r²SCAN run on tetragonal Sr2La4Mg2RuO12 (space group #139) finished: Sr 4d PDOS at E_F (states/eV/Sr atom) = 0.019, La 5d PDOS at E_F (states/eV/La atom) = 0.003, La 4f PDOS at E_F (states/eV/La atom) = 0.001, Ru 4d PDOS at E_F (states/eV/Ru atom) = 0.86, O 2p PDOS at E_F (states/eV/O atom) = 0.032
r²SCAN run on monoclinic Eu3Ga2 (space group #15) finished: Eu 5d PDOS at E_F (states/eV/Eu atom) = 0.53, Eu 4f PDOS at E_F (states/eV/Eu atom) = 0.44, Ga 4s PDOS at E_F (states/eV/Ga atom) = 0.014, Ga 4p PDOS at E_F (states/eV/Ga atom) = 0.53